r2SCAN+rVV10 predicts that GdSc22AlTe12S24 [Pmm2, no. 25] has a crystallographic density D_x of 3.86 g cm⁻³, an energy relative to the most stable decomposition products of 40 meV atom⁻¹ and a cohesion energy of 5.30 eV per atom.
r2SCAN gives ordered Sn0.5Si0.5O2 [I4_1/amd, no. 141] a crystallographic density D_x of 5.51 g cm⁻³, an energy relative to the most stable decomposition products of 147 meV atom⁻¹ and a cohesion energy of 5.48 eV per atom.
r2SCAN gives BaMg2Si2O7 [C2/c] a crystallographic density D_x of 3.72 g cm⁻³, an energy relative to the most stable decomposition products of 3 meV atom⁻¹ and a cohesion energy of 6.04 eV per atom.
r2SCAN+rVV10 predicts that wurtzite aluminum antimonide has a crystallographic density D_x of 4.23 g cm⁻³, an energy relative to the most stable decomposition products of 8 meV atom⁻¹ and a cohesion energy of 3.49 eV per atom. As measured, AlSb (F-43m) has a density of 4.26 g/cm³ (300 K). As measured, AlSb (ZnS type, F-43m) has a cohesive energy of 3.47 eV per atom (atomization enthalpy at 298 K, thermochemical cycle).
r2SCAN gives KBa14LaSc16O40 [Pm] a crystallographic density D_x of 5.14 g cm⁻³ and a cohesion energy of 6.35 eV per atom.
r2SCAN gives Mn5In2N5 [I4/mmm, no. 139] a crystallographic density D_x of 6.41 g cm⁻³, an energy relative to the most stable decomposition products of 71 meV atom⁻¹, a cohesion energy of 4.16 eV per atom and a total DOS at the Fermi energy of 0.34 per eV per atom.
r2SCAN predicts that Sc4GeP3 [Pm-3m] has a crystallographic density D_x of 3.71 g cm⁻³, an energy relative to the most stable decomposition products of 91 meV atom⁻¹, a cohesion energy of 5.17 eV per atom and a total DOS at the Fermi energy of 0.26 per eV per atom.
PBEsol predicts that HfZr4N [C2/c, no. 15] has a crystallographic density D_x of 8.00 g cm⁻³, an energy relative to the most stable decomposition products of 26 meV atom⁻¹ and a total DOS at the Fermi energy of 0.73 per eV per atom.
r2SCAN gives La3N4H3 [I4mm] a crystallographic density D_x of 5.37 g cm⁻³, an energy relative to the most stable decomposition products of 30 meV atom⁻¹ and a cohesion energy of 4.82 eV per atom.
r2SCAN predicts that Hf2Ta6N9 [P-6m2, no. 187] has a crystallographic density D_x of 12.57 g cm⁻³, a cohesion energy of 7.37 eV per atom and a total DOS at the Fermi energy of 0.338 per eV per atom.
r2SCAN+rVV10 predicts that realgar (As4S4) [P21/c] has a crystallographic density D_x of 3.55 g cm⁻³, an energy relative to the most stable decomposition products of 24 meV atom⁻¹ and a cohesion energy of 3.21 eV per atom. Experiment gives it a density of 3.6 g/cm³ (realgar).
r2SCAN predicts that HfMo2O6 [P2_1/c, no. 14] has a crystallographic density D_x of 7.49 g cm⁻³, an energy relative to the most stable decomposition products of 33 meV atom⁻¹, a cohesion energy of 6.49 eV per atom and a total DOS at the Fermi energy of 0.14 per eV per atom.